When GeSi7C8 [R3m] is calculated with DFT-PBE, the enthalpy of formation is -0.2 eV/atom.
When monoclinic PbZn3Se2Te2 [Cm, #8] is calculated with DFT-PBEsol, the enthalpy of formation is -0.4 eV/atom.
We ran DFT (LDA) on orthorhombic ordered NiGe0.5Si0.5 [Pmn21, #31] (remark: doubtful: it includes the strain energy of another functional's geometry) and found that its enthalpy of formation is -0.5 eV/atom.
When rhombohedral WSTe [R3m, #160] (R3m atomic arrangement with 55% mixed pairs) is calculated with revPBE (remark: doubtful: it includes the strain energy of another functional's geometry), the enthalpy of formation is -0.3 eV/atom.
When Al4AsSb3 [Amm2] is calculated with PET-MAD-S 1.6 (machine-learned potential), the enthalpy of formation is -0.3 eV/atom.
When B1 GeC is calculated with TPSS (remark: doubtful: it includes the strain energy of another functional's geometry), the enthalpy of formation is 1.1 eV/atom.
When Ta6PbSn [Pm-3] is calculated with PET-OMAD-S (machine-learned potential), the enthalpy of formation is 0.1 eV/atom.
When orthorhombic InB7N8 [Imm2, #44] is calculated with PET-OMat-S (machine-learned potential) (remark: doubtful: it includes the strain energy of another functional's geometry), the enthalpy of formation is -0.5 eV/atom.
We ran DFT-PBEsol on rock-salt SnS and found that its enthalpy of formation is -0.5 eV/atom. As measured, SnS (Pnma) has a formation enthalpy of -100 kJ/mol (298 K).
When rhombohedral Mg2TiZrO6 [R3, #146] is calculated with MACE-MPA-0 (machine-learned potential), the enthalpy of formation is -3.2 eV/atom.
When cubic CuBaH3 [Pm-3m, #221] is calculated with PET-OMat-S (machine-learned potential), the enthalpy of formation is -0.3 eV/atom.
We ran r2SCAN+rVV10 on rhombohedral Ge2BiSbTe5 [R3m, #160] (remark: doubtful: it includes the strain energy of another functional's geometry) and found that its enthalpy of formation is -0.1 eV/atom.
We ran MACE-MPA-0 (machine-learned potential) on AlInGa2O6 [R3] and found that its enthalpy of formation is -2.2 eV/atom.
We ran DFT-PBEsol on beta′-CuZn and found that its enthalpy of formation is -0.1 eV/atom. As measured, it has a formation enthalpy of -23.45 kJ/mol (β′, 298 K).
When In2AlSbAs2 [Imm2] is calculated with DFT-PBE, the enthalpy of formation is -0.3 eV/atom.
We ran DFT-r2SCAN on trigonal BiScAlN3 [P3m1, #156] and found that its enthalpy of formation is -0.7 eV/atom.
We ran DFT-PBE on In7As2Sb5 [R3m] and found that its enthalpy of formation is -0.1 eV/atom.
We ran r2SCAN+rVV10 on cubic Fe5Co3 [Im-3m, #229] (remark: doubtful: it includes the strain energy of another functional's geometry) and found that its enthalpy of formation is -0.2 eV/atom.
We ran DFT-PBEsol on hexagonal Mo3AgS3 [P63/m, #176] (remark: doubtful: it includes the strain energy of another functional's geometry) and found that its enthalpy of formation is -0.5 eV/atom.
We ran PBE+U on trigonal RbFeS2O8 [P-3m1, #164] and found that its enthalpy of formation is -2.0 eV/atom.
We ran DFT (LDA) on cubic RbGeBr3 and found that its enthalpy of formation is -1.4 eV/atom.
When Mg3Hg3As2P [P-6] is calculated with PBE+SOC (remark: doubtful: it includes the strain energy of another functional's geometry), the enthalpy of formation is -0.2 eV/atom.
When rhombohedral SbFeO3 [R3m, #160] is calculated with DFT (LDA), the enthalpy of formation is -1.5 eV/atom.
We ran DFT-PBEsol on tetragonal Pt7Rh [P4/mmm, #123] and found that its enthalpy of formation is 0.0 eV/atom.